HSE06 hybrid DFT run on beta-LiSn(001) surface (space group I4_1/amd, #141), 17.1 Å film (remark: doubtful: it includes the strain energy of another functional's geometry) finished: surface energy σ = 0.73 J/m²
r²SCAN+SOC run on tetragonal Ta1 W4(100) surface (space group I4/m, #87), 14.2 Å film finished: electronic DOS in a window of about ±0.2 eV centered on the Fermi energy = 0.551 states/eV per atom